Calculated properties

Crystal & Symmetry & Method & Result \\
\hline
monoclinic LiPd2AlO6 & C2/m, #12 & r2SCAN+rVV10 & formation energy -1.5 eV per atom \\
BaCaIrH5 & P4/nmm & r2SCAN meta-GGA & magnetic moment 0.0 μB per atom \\
MnB4 & Immm & r2SCAN meta-GGA & formation energy -0.2 eV per atom \\
CuGaBr4 & I-4 & r2SCAN+rVV10 & formation energy -0.8 eV per atom \\